First-principles data

- MoF6 adsorbed on the clean Pd(111) surface, adsorbed without dissociation, 0.95/nm²: r2SCAN+rVV10 min. d(F–Pd), adsorbate F to surface Pd 2.37 Å, largest-magnitude change in Mo-F bond length on adsorption (signed) 0.062 Å
- C-type Dy2O3, Zr_{Dy} defect, substitutional 8a site bonded to 6 O, mean bond length at the site 2.28 Å, atoms exchanged with the pure elemental phases: r2SCAN with HSE06 band edges (remark: the guest's 4f shell is frozen; not checked against measurements) defect formation enthalpy with the Fermi energy at midgap -0.63 eV